First-principles data

[GGA-PBEsol] half-Heusler sodium zinc antimonide (remark: without LO-TO splitting): highest-frequency Γ mode without LO–TO splitting = 197 1/cm
[r²SCAN] ordered Ga0.25Al0.75N (P-43m), (001) in-plane biaxial strain of +1.5% (remark: without LO-TO splitting): highest-frequency Γ mode without LO–TO splitting = 719 1/cm
[MACE-MPA-0 (machine-learned potential)] Mg3TiRh4 (P4/mmm) (remark: without LO-TO splitting): highest-frequency Γ mode without LO–TO splitting = 329 1/cm
[GGA-PBEsol] LiLa2CuO2Te2 (P-4m2) (remark: without LO-TO splitting): highest-frequency Γ mode without LO–TO splitting = 421 1/cm
[MACE-MPA-0 (machine-learned potential)] Ge4S2SeTe (Cm), at 1 GPa (remark: without LO-TO splitting): highest-frequency Γ mode without LO–TO splitting = 242 1/cm
[GGA-PBEsol] ordered PbHf0.5Ti0.5O3 (Imm2), 4 GPa (remark: without LO-TO splitting): highest-frequency Γ mode without LO–TO splitting = 818 1/cm
[rVV10] Bi3S3O2 (I4/mmm), +2.4% biaxial strain in the (001) plane (remark: without LO-TO splitting): highest-frequency Γ mode without LO–TO splitting = 482 1/cm
[r²SCAN+D3(BJ)] ordered BBr0.5I2.5 (Pm) (remark: without LO-TO splitting): highest-frequency Γ mode without LO–TO splitting = 750 1/cm